Task: estimate the rev-vdW-DF2//r²SCAN+rVV10 result for the etch reaction Co(s) + 2 HCl(g) + CO(g) → CoCl2(CO)(g) + H2(g) of solid Co in P63/mmc (remark: only r2SCAN+rVV10 has a lab check's verdict; another spin state is close in energy).
Answer: overall ΔE per removed atom 0.30 eV

Q: What does ωB97M-V//r²SCAN+rVV10 give for the etch reaction LaF3(s) + 3 CH3COOH(g) → La(CH3COO)3(g) + 3 HF(g) of bulk LaF3 in P-3c1 (remark: only r2SCAN+rVV10 has a lab check's verdict)?
A: The overall ΔE per removed atom is 4.34 eV.

Task: estimate the ωB97M-V//r²SCAN+rVV10 result for the reaction Al* + 3 F* + 3 Sn(acac)2(g) → Al vacancy + Al(acac)3(g) + 3 SnF(acac)(g) at a top Al atom (originally bonded to 5 F) on amorphous AlF3 (1.39 nm² cell) (remark: r2SCAN+rVV10 missed its lab check on which materials etch; one site of one small amorphous model).
Answer: overall ΔE per removed atom 2.42 eV

Task: estimate the rev-vdW-DF2//r²SCAN+rVV10 result for the etch reaction MgO(s) + 2 CH3OH(g) → Mg(OCH3)2(g) + H2O(g) of MgO bulk phase in Fm-3m (remark: only r2SCAN+rVV10 has a lab check's verdict).
Answer: overall ΔE per removed atom 2.92 eV

Q: What does HSE06-D3(BJ)//r²SCAN+rVV10 give for the reaction Ni* + 2 Cl* + 2 CO(g) → Ni vacancy + NiCl2(CO)2(g) at a top Ni atom (originally bonded to 5 Cl) on (10-14) NiCl2 surface (1.44 nm² supercell) (remark: not checked against measurements)?
A: The overall ΔE per removed atom is 1.86 eV.

Task: estimate the rev-vdW-DF2//r²SCAN+rVV10 result for the reaction Hf* + 4 F* + 2 HCOOH(g) → Hf vacancy + HfF2(HCOO)2(g) + 2 HF(g) at a top Hf atom (originally bonded to already come out onto the surface, 6.3 Å from its site, and has 6 F) on fluorinated monoclinic HfO2(-111), with 18.3 F per nm² (in a rebuilt form of the surface, 1.31 nm² cell) (remark: r2SCAN+rVV10 missed its lab check on which materials etch; the surface has many rebuilt forms, and lower ones may exist; the surface is metastable, as it has a lower form).
Answer: overall ΔE per removed atom 2.69 eV

Task: estimate the HSE06-D3(BJ)//r²SCAN+rVV10 result for the etch reaction 1/2 Cr2O3(s) + 3 Hacac(g) → Cr(acac)3(g) + 1.5 H2O(g) of Cr2O3 bulk phase in R-3c (remark: only r2SCAN+rVV10 has a lab check's verdict).
Answer: overall ΔE per removed atom -0.27 eV

Q: What does RPBE//r²SCAN+rVV10 give for the etch reaction ZnO(s) + 2 HCl(g) + 2 CO(g) → ZnCl2(CO)2(g) + H2O(g) of ZnO bulk phase in P63mc (remark: only r2SCAN+rVV10 has a lab check's verdict)?
A: The overall ΔE per removed atom is -0.87 eV.

Q: What does r²SCAN+rVV10 give for the reaction Al* + 3 F* + 2 Hacac(g) → Al vacancy + AlF(acac)2(g) + 2 HF(g) at a top Al atom (originally bonded to 3 O and 3 F) on fluorinated α-Al2O3(0001) with 15.3×10¹⁴ F/cm² (1.37 nm² supercell) (remark: this method missed its lab check on which materials etch)?
A: The overall ΔE per removed atom is 3.75 eV.

Task: estimate the RPBE//r²SCAN+rVV10 result for the reaction Mg* + 2 Cl* + 2 PEt3(g) → Mg vacancy + MgCl2(PEt3)2(g) at a top Mg atom (originally bonded to 5 Cl) on MgCl2(10-14) (1.56 nm² cell) (remark: not checked against measurements).
Answer: overall ΔE per removed atom 0.52 eV

Task: estimate the r²SCAN+rVV10 result for the reaction Y* + 3 HCl(g) + NH3(g) → Y vacancy holding 3 H + YCl3(NH3)(g) at a top Y atom (originally bonded to 5 O) on bare bixbyite-type Y2O3(111) (1.94 nm² supercell) (remark: not checked against measurements).
Answer: overall ΔE per removed atom -1.73 eV

Task: estimate the RPBE//r²SCAN+rVV10 result for the etch reaction ZrF4(s) + HCl(g) → ZrF3Cl(g) + HF(g) of ZrF4 bulk phase in C2/c (remark: only r2SCAN+rVV10 has a lab check's verdict).
Answer: overall ΔE per removed atom 0.61 eV

Task: estimate the ωB97M-V//r²SCAN+rVV10 result for the reaction Mg* + 2 F* + CO(g) → Mg vacancy + MgF2(CO)(g) at a top Mg atom (originally bonded to 5 F) on (110) MgF2 surface (1.58 nm² supercell) (remark: not checked against measurements).
Answer: overall ΔE per removed atom 5.54 eV

Q: What does RPBE//r²SCAN+rVV10 give for the reaction Al* + 3 F* + 3 SiI4(g) → Al vacancy + AlI3(g) + 3 SiFI3(g) at a top Al atom (originally bonded to 4 F and 2 O) on amorphous form of AlOF (rebuilt surface structure, A_cell = 1.39 nm²) (remark: r2SCAN+rVV10 missed its lab check on which materials etch; one site of one small amorphous model)?
A: The overall ΔE per removed atom is 2.42 eV.

Q: What does rev-vdW-DF2//r²SCAN+rVV10 give for the etch reaction CaF2(s) + 2 Hhfac(g) → Ca(hfac)2(g) + 2 HF(g) of CaF2 bulk phase in Fm-3m (remark: only r2SCAN+rVV10 has a lab check's verdict)?
A: The overall ΔE per removed atom is 2.64 eV.

Task: estimate the rev-vdW-DF2//r²SCAN+rVV10 result for the reaction Cu* + 2 Hacac(g) → Cu(acac)2(g) + H2(g) at the added Cu atom (originally bonded to 3 Cu) on Cu(111) + adatom (1.37 nm² supercell) (remark: not checked against measurements).
Answer: overall ΔE per removed atom 0.44 eV

Task: estimate the r²SCAN+rVV10 result for the reaction Ti* + 4 F* + 4 HCl(g) → Ti vacancy + TiCl4(g) + 4 HF(g) at a top Ti atom (originally bonded to 4 O and 2 F) on fluorinated anatase TiO2(101), with 10.3 F per nm² (1.16 nm² cell) (remark: this method missed its lab check on which materials etch).
Answer: overall ΔE per removed atom 4.48 eV

Task: estimate the ωB97M-V//r²SCAN+rVV10 result for the reaction Zn* + 2 F* + SiH4(g) → Zn vacancy + ZnHF(g) + SiH3F(g) at a top Zn atom (originally bonded to 5 F) on (110) ZnF2 surface (1.65 nm² supercell) (remark: r2SCAN+rVV10 missed its lab check on which materials etch).
Answer: overall ΔE per removed atom 2.93 eV

Task: estimate the r²SCAN+rVV10 result for the reaction Zr* + 4 F* + 2 Al(CH3)3(g) → Zr vacancy + ZrF2(CH3)2(g) + 2 AlF(CH3)2(g) at a top Zr atom (originally bonded to 6 F) on β-ZrF4 (100) facet (1.54 nm² supercell) (remark: this method missed its lab check on which materials etch).
Answer: overall ΔE per removed atom 3.98 eV

Q: What does rev-vdW-DF2//r²SCAN+rVV10 give for the etch reaction 1/2 Ga2O3(s) + 3 CH3OH(g) → Ga(OCH3)3(g) + 1.5 H2O(g) of Ga2O3 bulk phase in C2/m (remark: only r2SCAN+rVV10 has a lab check's verdict)?
A: The overall ΔE per removed atom is 1.65 eV.

Q: What does rev-vdW-DF2//r²SCAN+rVV10 give for the reaction Rh* + 2 HCl(g) + 2 PMe3(g) → RhCl2(PMe3)2(g) + H2(g) at the added Rh atom (originally bonded to 3 Rh) on Rh(111) + adatom (1.55 nm² supercell) (remark: not checked against measurements; its electronic state is in doubt; r2SCAN+rVV10's magnetism here may be an artefact)?
A: The overall ΔE per removed atom is -2.97 eV.

Q: What does rev-vdW-DF2//r²SCAN+rVV10 give for the etch reaction Mo(s) + 5 CO(g) → Mo(CO)5(g) of solid Mo in Im-3m (remark: only r2SCAN+rVV10 has a lab check's verdict)?
A: The overall ΔE per removed atom is -3.27 eV.

Task: estimate the RPBE//r²SCAN+rVV10 result for the etch reaction 1/2 In2O3(s) + 3 HCl(g) + NH3(g) → InCl3(NH3)(g) + 1.5 H2O(g) of In2O3 bulk phase in Ia-3 (remark: only r2SCAN+rVV10 has a lab check's verdict; the last uptake includes an O atom's return to its site).
Answer: overall ΔE per removed atom -2.19 eV

Q: What does ωB97M-V//r²SCAN+rVV10 give for the reaction Hf* + 4 F* + HCl(g) → Hf vacancy + HfF3Cl(g) + HF(g) at a top Hf atom (originally bonded to 6 F) on (100) HfF4 surface (1.52 nm² supercell) (remark: r2SCAN+rVV10 missed its lab check on which materials etch)?
A: The overall ΔE per removed atom is 3.86 eV.